Simulation summary

Sc5CoGa4 (P4/mmm), -2% biaxial strain in the (001) plane; MS-PBEl; magnetic moment: 0.07 μB/atom